r2SCAN meta-GGA predicts that Ca3Mg7Pt4 (space group C2/m) has a mean atoms-in-molecules (AIM) charge on Ca of 1.38 e, a mean atoms-in-molecules (AIM) charge on Mg of 1.33 e and a mean atoms-in-molecules (AIM) charge on Pt of -3.36 e.